DFT results

When Mo3Cu [Cmmm] (on the lattice of V3Cu) is calculated with LDA, the density of states within about 0.2 eV of the Fermi energy is 0.525 states/eV per atom and the mean Fermi velocity ⟨vF⟩ is 7.476 10⁵ m/s.
We ran PBEsol on HfSiTi [No. 129] and found that its density of states within about 0.2 eV of the Fermi energy is 0.817 states/eV per atom, its Hill shear modulus is 70.82 GPa, its Young's modulus E in the Hill approximation is 183.2 GPa, its elastic constant C11 is 188.2 GPa, its elastic constant C12 is 141.1 GPa and its elastic constant C13 is 92.05 GPa.
We ran LDA on Mo3RhTi4 [No. 47] and found that its density of states within about 0.2 eV of the Fermi energy is 1.180 states/eV per atom.
We ran SCAN on lonsdaleite-type Sn and found that its density of states within about 0.2 eV of the Fermi energy is 0.051 states/eV per atom.
We ran AM05 on NiSi2P3 [Imm2] and found that its density of states within about 0.2 eV of the Fermi energy is 0.237 states/eV per atom.
When CaZn [Pm-3m] is calculated with PBEsol, the density of states within about 0.2 eV of the Fermi energy is 0.662 states/eV per atom, the mean Fermi velocity ⟨vF⟩ is 6.184 10⁵ m/s, the intraband plasma frequency ωp (isotropic average) is 5.934 eV and the ρ0λ averaged over transport directions is 10.36 10⁻¹⁶ Ω m².
We ran HSE06 on WZn [P21/m] and found that its density of states within about 0.2 eV of the Fermi energy is 0.252 states/eV per atom.
We ran HSE06 on Ga4AlN3As2 [Imm2] and found that its density of states within about 0.2 eV of the Fermi energy is 0.025 states/eV per atom.
We ran BLYP on BaSr2Mg [P4/mmm] (on the lattice of BaSr2Zn) and found that its density of states within about 0.2 eV of the Fermi energy is 1.317 states/eV per atom and its mean Fermi velocity ⟨vF⟩ is 2.642 10⁵ m/s.
When Hf2LiIn [P4/mmm] is calculated with r2SCAN-L, the density of states within about 0.2 eV of the Fermi energy is 0.470 states/eV per atom and the mean Fermi velocity ⟨vF⟩ is 3.278 10⁵ m/s.
We ran PBEsol on LaZr2Ir2 [I4/mmm] (at 2 GPa) and found that its density of states within about 0.2 eV of the Fermi energy is 0.711 states/eV per atom.
We ran LAK on rock-salt HfN (+3.6% shear deformation between [110] and [001]) and found that its density of states within about 0.2 eV of the Fermi energy is 0.294 states/eV per atom, its mean Fermi velocity ⟨vF⟩ is 10.99 10⁵ m/s, its elastic strain energy is 5.454 meV per atom and its shearing stress is 4.205 GPa.
When ordered ZrS1.5Se0.5 [No. 156] (fixed Mo2S3Se cell) is calculated with optB86b-vdW, the density of states within about 0.2 eV of the Fermi energy is 0.543 states/eV per atom.
When FeMn2Ni [No. 25] (P = 2 GPa) is calculated with PBEsol, the density of states within about 0.2 eV of the Fermi energy is 1.146 states/eV per atom and the mean Fermi velocity ⟨vF⟩ is 2.212 10⁵ m/s.
We ran PBEsol on CoRu2 [No. 15] and found that its density of states within about 0.2 eV of the Fermi energy is 1.075 states/eV per atom, its spin polarization near the Fermi level is -7.80 %, its highest spin magnetic moment among all atomic sites is 0.313 μ_B and its ρ0λ averaged over transport directions is 7.447 10⁻¹⁶ Ω m².
When ordered Si0.5Sn0.5 [No. 8] (P = 3 GPa) is calculated with LDA, the density of states within about 0.2 eV of the Fermi energy is 0.047 states/eV per atom.